Task: estimate the HSE06 result for orthorhombic CsClO4.
Answer: computed minimum vertical gap between the valence and conduction bands 7.77 eV and computed band gap with SOC 7.73 eV

Task: estimate the r2SCAN result for orthorhombic TiAlScO5 [Pbca].
Answer: computed minimum vertical gap between the valence and conduction bands 3.94 eV